DFT results

ZrNbMn2 in Fm-3m, W on the Nb site, on 1 of 8 sublattice sites by PET-OMat-S (machine-learned potential) -> substitutional energy 0.10 eV
YScN2 in Cmmm, P on the N site (site 4 of 4), on 1 of 24 sublattice sites by HSE06 hybrid DFT (remark: doubtful: it includes the strain energy of another functional's geometry) -> substitutional energy 2.59 eV
Sc3AlN2 in P63/mmc, P substituting for N, 1 in 16 by r2SCAN meta-GGA -> substitutional energy 3.09 eV
La2W3O12 in C2/c, Ru substituting for W (4-fold site), 1 in 6 by DFT (PBEsol) -> substitutional energy 6.30 eV
Mg2Cu3Zn in P63/mmc, Al on the Zn site, on 1 of 6 sublattice sites by DFT (PBEsol) -> substitutional energy -0.31 eV
Hf2ZrS2Se4 in P3m1, Mo on the Zr site, on 1 of 4 sublattice sites by MACE-MPA-0 (machine-learned potential) (remark: doubtful: it includes the strain energy of another functional's geometry) -> substitutional energy 3.32 eV
Ta4SiSe8 in F-43m, Bi on the Si site, on 1 of 4 sublattice sites by SevenNet-0 (machine-learned potential) -> substitutional energy 0.66 eV
Ti4GaSiC2 in P-6m2, Hg on the Ga site, on 1 of 4 sublattice sites by DFT-LDA (remark: doubtful: it includes the strain energy of another functional's geometry) -> substitutional energy 0.72 eV
K2BaThS4 in P2/m, Br on the S site (next to 2 Ba, 3 K and 1 Th), on 1 of 16 sublattice sites by r²SCAN+D4 -> substitutional energy 0.73 eV
MgTiCu4 in F-43m, Hf substituting for Ti, 1 in 4 by AM05 (remark: doubtful: it includes the strain energy of another functional's geometry) -> substitutional energy -0.50 eV
RbLiZnO2 in I-4m2, Cd on the Li site, on 1 of 5 sublattice sites by HSE06 hybrid DFT (remark: doubtful: it includes the strain energy of another functional's geometry) -> substitutional energy 4.71 eV
NbSn4S8Se2 in P-3m1, Bi on the Sn site (next to 3 S and 3 Se), on 1 of 16 sublattice sites by HSE06+D3(BJ) (remark: doubtful: it includes the strain energy of another functional's geometry) -> substitutional energy 1.66 eV
W3SnS7Se in P3m1, Bi substituting for S (site 7 of 7), 1 in 21 by r2SCAN meta-GGA (remark: doubtful: it includes the strain energy of another functional's geometry) -> substitutional energy 2.81 eV
Nb3Rh in Pm-3n, Li on the Rh site, on 1 of 8 sublattice sites by r²SCAN+SOC -> substitutional energy 2.82 eV
MgWRh6 in P4/mmm, Ca on the Mg site, on 1 of 4 sublattice sites by DFT-LDA (remark: doubtful: it includes the strain energy of another functional's geometry) -> substitutional energy 0.69 eV
Sn2Ge5Se2Te5 in Cm, I substituting for Se (next to 6 Ge), 1 in 6 by MS2 (remark: doubtful: it includes the strain energy of another functional's geometry) -> substitutional energy 0.85 eV
SrNi2Ga9 in P6/mmm, Cd on the Ga site (2-fold site), on 1 of 18 sublattice sites by r²SCAN+SOC (remark: doubtful: it includes the strain energy of another functional's geometry) -> substitutional energy 0.55 eV
Y4InSnC2 in P-6m2, Ge on the In site, on 1 of 4 sublattice sites by DFT-LDA (remark: doubtful: it includes the strain energy of another functional's geometry) -> substitutional energy -0.19 eV
Ni2In3 in P-3m1, Ti substituting for Ni, 1 in 12 by r²SCAN+rVV10 (remark: doubtful: it includes the strain energy of another functional's geometry) -> substitutional energy 1.06 eV
In5Al2As4Sb3 in Cm, Ga substituting for Al (next to 3 As and 1 Sb), 1 in 6 by r2SCAN meta-GGA -> substitutional energy 0.30 eV
Sr3Pd in Cmcm, Ba on the Sr site (14-fold site), on 1 of 18 sublattice sites by DFT (PBEsol) -> substitutional energy 0.05 eV
BaGa4O7 in C2/c, S on the O site (site 3 of 4), on 1 of 14 sublattice sites by r²SCAN+D4 (remark: doubtful: it includes the strain energy of another functional's geometry) -> substitutional energy 2.11 eV
Ti4Ru3Cu in Pmmm, Hf on the Ti site (next to 4 Cu and 4 Ru), on 1 of 16 sublattice sites by r2SCAN meta-GGA -> substitutional energy 0.14 eV
TiIrCoSi in F-43m, In on the Si site, on 1 of 8 sublattice sites by MACE-MPA-0+D3(BJ) (machine-learned potential) (remark: not the ground state) -> substitutional energy 1.07 eV